Computed values

Q: What does PBEsol+DMFT give for tetragonal Al2Ir2FeMnNb2 (P-4m2) (biaxially strained by +1.5% in the (001) plane)?
A: The largest long-lived d-shell local moment in the paramagnetic state is 1.079 μ_B, the highest instantaneous on-site magnetic moment of the d electrons is 1.918 μ_B and the quasiparticle mass enhancement is 2.544.

Q: What does PBEsol+DMFT give for tetragonal Ni2Pt2GeSi (P4mm)?
A: The largest long-lived d-shell local moment in the paramagnetic state is 0.017 μ_B, the highest instantaneous on-site magnetic moment of the d electrons is 0.952 μ_B and the quasiparticle mass enhancement is 1.099.

Q: What does PBEsol+DMFT give for TaNb2WC4 (R3m)?
A: The largest long-lived d-shell local moment in the paramagnetic state is 0.035 μ_B, the highest instantaneous on-site magnetic moment of the d electrons is 1.659 μ_B and the quasiparticle mass enhancement is 1.031.

Task: estimate the PBEsol+DMFT result for trigonal PdCo2Mn (P3m1).
Answer: largest long-lived d-shell local moment in the paramagnetic state 3.452 μ_B and highest instantaneous on-site magnetic moment of the d electrons 3.637 μ_B